Calculated properties

Q: What does DFT (r2SCAN) give for La$_{7}$Pd$_{3}$ [P6$_{3}$mc]?
A: The total magnetic moment per atom is 0.00 μB/atom.

Task: estimate the r²SCAN+rVV10 result for BiInS [Pnma].
Answer: total magnetic moment per atom 0.00 μB/atom

Task: estimate the DFT (r2SCAN) result for TiSi2O6 [C2/c].
Answer: total magnetic moment per atom 0.00 μB/atom

Q: What does DFT (r2SCAN) give for Al24RuB7N32 [P1] (remark: the magnetic order is undecided)?
A: The total magnetic moment per atom is 0.02 μB/atom.

Task: estimate the DFT (LDA) result for Ti$_{3}$ON [R3c].
Answer: total magnetic moment per atom 0.00 μB/atom

Q: What does r²SCAN+rVV10 give for zircon-type ZrSiO$_{4}$?
A: The total magnetic moment per atom is 0.00 μB/atom.

Q: What does DFT (r2SCAN) give for Mo3Zn2GaN [Fd-3m]?
A: The total magnetic moment per atom is 0.00 μB/atom.

Task: estimate the DFT (r2SCAN) result for SrCu$_{4}$Ga$_{2}$ [I4/mcm].
Answer: total magnetic moment per atom 0.00 μB/atom

Q: What does r²SCAN+rVV10 give for B2 ScCu [Pm$\bar{3}$m]?
A: The total magnetic moment per atom is 0.00 μB/atom.

Q: What does r²SCANh give for Be$_{16}$InGe$_{15}$As$_{32}$ [P$\bar{4}$]?
A: The total magnetic moment per atom is 0.00 μB/atom.

Task: estimate the DFT (r2SCAN) result for NiBe$_{3}$Cd$_{4}$Sn$_{8}$P$_{16}$ [I$\bar{4}$].
Answer: total magnetic moment per atom 0.00 μB/atom

Task: estimate the DFT (r2SCAN) result for Ni$_{5}$Zn$_{2}$Sb [Cmmm].
Answer: total magnetic moment per atom 0.00 μB/atom

Q: What does optB86b-vdW give for α-germanium selenide?
A: The total magnetic moment per atom is 0.00 μB/atom.

Task: estimate the DFT (LDA) result for L21 Ni$_{2}$ZrGa.
Answer: total magnetic moment per atom 0.00 μB/atom

Task: estimate the DFT (r2SCAN) result for Zn$_{3}$InGaO$_{6}$ [R3m].
Answer: total magnetic moment per atom 0.00 μB/atom

Q: What does DFT (r2SCAN) give for Ta$_{2}$NiSi$_{2}$ [C2/m]?
A: The total magnetic moment per atom is 0.00 μB/atom.

Q: What does r²SCANh give for HgZn$_{8}$Fe$_{3}$(PO$_{4}$)$_{8}$ [P$\bar{1}$] (remark: the magnetic order is undecided)?
A: The total magnetic moment per atom is 0.23 μB/atom.

Q: What does DFT (r2SCAN) give for Mo12NiSi3 [Pmmm]?
A: The total magnetic moment per atom is 0.00 μB/atom.

Q: What does DFT-PBEsol give for Ti$_{4}$AlC$_{3}$ [P6$_{3}$/mmc]?
A: The total magnetic moment per atom is 0.00 μB/atom.

Q: What does r²SCANh give for Cu7InCr8O32 [P-1]?
A: The total magnetic moment per atom is 0.12 μB/atom.

Q: What does DFT (r2SCAN) give for La5PdSe4 [I4/mmm]?
A: The total magnetic moment per atom is 0.00 μB/atom.

Q: What does DFT (r2SCAN) give for La$_{2}$Pt$_{3}$Sn$_{5}$ [Cmc2$_{1}$]?
A: The total magnetic moment per atom is 0.00 μB/atom.

Q: What does hybrid DFT (HSE06) give for La3SnN2 [C2/m] (remark: the magnetic order is undecided)?
A: The total magnetic moment per atom is 0.07 μB/atom.

Task: estimate the DFT (r2SCAN) result for SbAsSe3 [P21/c].
Answer: total magnetic moment per atom 0.00 μB/atom